First-principles data

According to DFT (PBEsol), CoCu₅Al₆ (space group C2/m) (remark: doubtful: the cell and its end members may not have kept one structure) has a formation energy referenced to the Pm3̄m phases of CoAl and CuAl of -36.16 meV per atom.